Calculated properties

initially bare cubic TaN(100), then modified (N replaced by 3 Cl: 5.2 per nm²), recoil ejection of Cl from the surface, kick along the outward normal to the Cl atom, which has 4 Cl-Ta bonds to the surface and is outermost, 0.77 nm² cell at 0 K by r2SCAN molecular dynamics (remark: not checked against measurements; the fragment may still share charge with the slab where its flight was stopped) -> estimated kinetic energy remaining in the outward motion of Cl once free of the surface, given a recoil of 5.059 eV 0.16 eV